Computed values

A (001)-oriented surface of stishovite (SiO₂) (4.0 Å thick film) was studied in r2SCAN+D4 (remark: doubtful: it includes the strain energy of another functional's geometry), where its surface energy equals 3.51 J/m2. When SiO2 (phase not stated) is measured, the mean surface energy is 0.307 J/m² (silica).
A (0001)-oriented surface of PaPt₃ in P6₃/mmc (10.1 Å thick film) was studied in DFT (r2SCAN), where its surface energy equals 1.44 J/m2.